r2SCAN+rVV10 gives CsNa2Sb (space group Pmmn) a quadrupole coupling size (Na) of 4.71 MHz, a highest NQR line (Na) of 2.36 MHz, a field gradient Vzz (Sb) of 5.65 ×10²¹ V/m², a field gradient's asymmetry (Sb) of 0.08, a quadrupole coupling size (Sb) of 74.2 MHz and a highest NQR line (Sb) of 22.2 MHz.